[HSE06 with independent particles, at long wavelengths] 3C-SiC [F-43m], wavelength: 589: long-wave refractive index by independent particles on HSE06's bands = 2.44, long-wave birefringence by independent particles on HSE06's bands = 0.000; vs lab value: refractive index = 2.65 (cubic, at 589 nm); SiC (phase not stated): size of the birefringence = 0.043 (visible)